Computed values

- ordered Ga₀.₄Al₀.₆N [I4/mmm]: PBEsol volume per atom 8.8 A^3/atom
- Na₂Li₂Cd₂Se₃S [C2]: PET-MAD-S 1.6 (machine-learned potential) volume per atom 23.6 A^3/atom
- CeOsSi₃ [I4mm]: optB86b-vdW volume per atom 17.6 A^3/atom
- BaCa₂Mg₆Sb₆ [P-31m]: r²SCAN volume per atom 30.0 A^3/atom
- Ti2Nb2Ru [R-3m]: MS0 volume per atom 16.3 A^3/atom
- HfTaPt4 [Cmmm]: HSE06 volume per atom 16.6 A^3/atom
- La₃Au₃Bi₂SbH₃ [R3]: LDA volume per atom 20.4 A^3/atom
- Ta₂Cu [I4/mmm]: PBEsol volume per atom 15.7 A^3/atom
- Ti₆InBi [P-6m2]: PBEsol volume per atom 17.8 A^3/atom
- Fr₂Rb₂Cu₃AgTe₄ [Cm]: HSE06 volume per atom 34.5 A^3/atom
- Rb₂LiYF₆ [Fm-3m]: HSE06 volume per atom 15.9 A^3/atom
- RuCu2Al2 [Cm]: HSE06 volume per atom 13.1 A^3/atom